Computed values

## amorphous ternary oxide containing indium and zinc in a mole ratio of 1 to 2, O atom (bonded to 1 In and 3 Zn; 3.24 Å from the defect) at an O vacancy with one H 3.9 Å away (charge -1; as H on metal; the missing O was bonded to 1 In and 3 Zn; the metals nearest to the vacant site are In at 1.7 Å, Zn at 1.8 Å, In at 2.4 Å, In at 2.5 Å and Zn at 3.2 Å)
LAK on r2SCAN geometries results
remark: such values missed their lab check; a learned potential made the glass; it may ionize in a larger cell; metals trap two of the electrons, and in HSE06 such forms are almost never as stable as charge +1; includes a lasting rearrangement of the glass
quadrupole coupling C_Q of ¹⁷O: -3.28 MHz